Computed values

BaCdS2 in #166
functional: r2SCAN with the gap of HSE06, with independent particles
maximum principal long-wavelength index of refraction: 2.44
E0 (Wemple-DiDomenico model): 6.2 eV

Re7Ir in P-3m1
functional: DFT-r2SCAN
modulus of rigidity: 198 GPa
Young modulus: 507 GPa

Mg3VO4 in #13
functional: Boltzmann equation in r2SCAN+U
remark: without scattering by spins
ratio of maximum to minimum directional lattice thermal conductivity at room temperature from the Boltzmann transport equation with r2SCAN+U: 1.34
lowest directional κL at room temperature (r2SCAN+U, phonon BTE): 19.62 W/m·K
r2SCAN+U direction-averaged lattice thermal conductivity κL at room temperature: 23.2 W/m·K

RbNi2GaO6 in #12, (001)-oriented surface, spin-restricted
functional: r2SCAN+U
valence band maximum below the vacuum level: 3.61 eV